Calculated properties

When the reaction O-Cu(hfac)* + H2O → O-Cu(OH)* + Hhfac (co-reactant's ligand exchange; following O-H* + Cu(hfac)2 → O-Cu(hfac)* + Hhfac; the grafted Cu is bonded to one O of the surface) on SiO2(101) surface (α-cristobalite) bearing 4.9 OH/nm² as single silanols (surface supercell of 1.63 nm²) is calculated with r2SCAN+rVV10, the transition-state interatomic distance of the Cu–O bond broken in the reaction, larger of two values is 2.31 Å and the minimum possible magnitude of the imaginary frequency at the saddle point is 456 1/cm.